Computed values

crystal; system; functional; kinetic energy of the struck atom (at 93.78 fs) [eV]; kinetic energy of the struck atom (at 142.21 fs) [eV]; kinetic energy of the struck atom (at 213.3 fs) [eV]; kinetic energy of the struck atom (at 316.9 fs) [eV]; kinetic energy of the struck atom (at 474.34 fs) [eV]; kinetic energy of the struck atom (at 707.9 fs) [eV]
WS2; recoiling W atom, 2H polytype, bonded to 6 S, 150-atom cell at 0 K, at r2SCAN+rVV10's lattice, kicked about 3° off the line of one of its bonds, towards that neighbour, 3° from pointing at a bonded neighbour, 130° from the c axis, on a line that passes 0.1 Å from the S atom 2.4 Å ahead, one trajectory after a recoil of 27.1 eV; r2SCAN molecular dynamics; 6.03; 1.34; 0.83; 0.54; 0.25; 0.02